First-principles data

Mg23Sb2Se15S8 (P1); HSEsol; net magnetic moment μ: 0.00 μB per atom